At the MACE-MPA-0 (machine-learned potential) level, a neutral Si vacancy in MgZnSiO4 (Imma) (28-atom cell, from the pure elements) shows a formation energy of 13.08 eV.